Calculated properties

Q: What does PBEsol+D3 give for intermetallic BaPb3 (space group R-3m)?
A: The N(E) within ~0.4 eV of EF is 0.505 states/eV per atom.

Q: What does GGA-PBEsol give for Li4CdN2 (space group C2/m) (+2.4% biaxial strain in the (0001) plane) (remark: doubtful)?
A: The me* is 0.62 mₑ.

Task: estimate the optB88-vdW result for Nb3TiSi2Sn2 (space group P-6m2) (remark: doubtful: it includes the strain energy of another functional's geometry).
Answer: ΔHf -0.2 eV atom⁻¹

Task: estimate the BEEF-vdW result for KBe4As3 (space group P4/mmm).
Answer: lowest optical phonon frequency at Γ (imaginary shown as negative) 64.15 1/cm

Task: estimate the LDA result for Ga2AlBN4 (space group Pm).
Answer: calculated Eg (direct) 2.968 eV

Task: estimate the GGA-PBEsol result for magnesium yttrium nitride (Mg2Y6N) (space group Fm-3m).
Answer: crystal density 4.262 g/cc, average nearest-neighbor distance 2.611 Å, lattice constant a 9.757 Å and average Y-site bond length (first coordination sphere) 2.371 Å

Task: estimate the GGA-PBEsol result for InSnPS6 (space group R3).
Answer: atomic volume 20 Å³/atom

Q: What does PET-OMat-S (machine-learned potential) give for Ba2LiAg3Al4 (space group P-4m2)?
A: The atomic volume is 24 Å³/atom.

Q: What does mBEEF give for Sn4Se3Te (space group Cmmm) (-1.2% biaxial strain parallel to (010))?
A: The ΔE vs. the undeformed cell is 3.768 meV per atom and the average in-plane normal stress (+ tensile, − compressive) is -1.639 GPa.

Q: What does r²SCAN give for lead hafnium niobium oxide (Pb2HfNbO6) (space group I4mm)?
A: The atomic volume is 14 Å³/atom.

Task: estimate the PET-OMat-S (machine-learned potential) result for intermetallic FeCo5Al4 (space group P4/mmm) (remark: without LO-TO splitting).
Answer: highest phonon wavenumber at q = 0 (without LO–TO splitting) 392 1/cm

Task: estimate the rVV10 result for CGa4Cl6O (space group R3m) (at a pressure of 1 GPa).
Answer: atomic volume 24 Å³/atom